Computed values

SiO2/4H-SiC(11-20) system with nitrogen incorporation, C atom (bonded to 3 Si at 1.79 to 1.80 Å; 0.0 Å from the defect's centre; 0.7 Å into the 4H-SiC from the interface) at a C dangling bond (backed by three Si) (charge -1; 0.7 Å into the 4H-SiC from the interface) in a stack
functional: HSE06 ΔSCF
remark: atoms' shifts narrowly missed their lab check; one small model of the interface
core-level C 1s binding-energy shift (relative to the same atom without the defect): -2.51 eV

(OH + H)/Si(100)-(2×1) (one pair per dimer, all OH on one side of the row), C atom (in C2H6Al; bonded to 3 H and Al; one of 2 alike) of reacted AlMe3 (split into C2H7AlO (with OH from the slab, on O) and CH3 (on Si)), surface concentration Γ = 0.85 nm⁻²
functional: PBEsol ΔSCF on r²SCAN+rVV10 geometries
remark: not checked against measurements; other products may be lower
core-level C 1s binding-energy shift (relative to C bonded to 3 H and Al in gaseous AlMe3): -1.47 eV

rs-Ga0.75Sc0.25N with 2.08 cation% Y, unstressed, disorder represented by a single Ga35Sc12YN48 quasirandom cell
functional: r²SCAN+rVV10
volume per cation site: 19.97 Å³

HfZrO4 (hafnium zirconium oxide) (Pc, monoclinic), V_Zr, spin state with total moment 0 μB for defect charge -2 and 1 μB for defect charge -3, metastable form of the defect at charge -2
functional: HSE
remark: a lower electronic state was found; one charge is never the lowest (negative U); from an extrapolated curve; such values missed their lab check
relaxation energy (charge -3, from the geometry of charge -2): 4.39 eV
Huang Rhys factor (charge -3, from the geometry of charge -2): 140

methylated amorphous SiO2 (a model of SiOCH), with 2.8 Si-CH3 and 1.4 OH per nm², reaction FC6H4NH2 → C6H5FN* + H* (by N-H scission, opening one of the surface's Si-O bonds), 1.45 nm² cell, gas at 10 Pa
functional: transition-state theory on ωB97M-V//r²SCAN+rVV10
remark: r2SCAN+rVV10 missed its lab check on sticking probabilities; one patch of a glass that a learned potential made; the slab may have a lower form
Arrhenius activation energy of the reaction from the adsorbed state (250 °C): 1.40 eV
log10 of the rate constant of the reaction from the adsorbed state in s⁻¹ (250 °C): -1.3
log10 of the reverse rate constant in s⁻¹ (250 °C): 2.4
log10 of the forward rate per site in s⁻¹, ignoring the reverse reaction (250 °C): -6.2

SH⁻ formation from SeCl(SH) by gas-phase DEA with loss of neutral SeCl
functional: CCSD(T)//ωB97X-D3(BJ)
remark: not checked against measurements
thermochemical threshold energy at 0 K: 0.10 eV

amorphous indium gallium oxide with an atomic In:Ga ratio of 1:2, O atom (bonded to 3 Ga; 2.44 Å from the defect) at an O vacancy holding one H (charge +1; as H on metal; the missing O was bonded to 2 In and 2 Ga; nearest metals Ga at 1.8 Å, Ga at 2.2 Å, In at 2.3 Å, In at 2.7 Å and Ga at 3.5 Å)
functional: LAK on r²SCAN geometries
remark: such values missed their lab check; a learned potential made the glass; includes a lasting rearrangement of the glass
quadrupole coupling C_Q of ¹⁷O: 3.04 MHz

non-crystalline In–Ga–Zn oxide with [In]:[Ga]:[Zn] = 3:2:1, In atom (neighbours O at 2.02, 2.06, 2.15 and 2.17 Å; H at 2.40 Å; nearest metal In at 3.20 Å; 2.4 Å from the defect) at an O vacancy holding one H (charge 0; as H on metal; the missing O was bonded to 2 In, 1 Ga and 1 Zn; nearest metals Ga at 1.9 Å, In at 2.4 Å, Zn at 2.5 Å, In at 2.6 Å and In at 3.6 Å)
functional: r²SCAN
remark: not checked against measurements; a learned potential made the glass; it may ionize in a larger cell; this method's Ga and In couplings were 30 to 70% too small in two measured radicals; the isotropic part lacks core polarization; this form is never the stable one in HSE06
isotropic ¹¹⁵In hyperfine coupling: 61.6 MHz
principal ¹¹⁵In hyperfine value (smallest in size): 54.4 MHz
principal ¹¹⁵In hyperfine value (middle in size): 55.7 MHz
principal ¹¹⁵In hyperfine value (largest in size): 74.7 MHz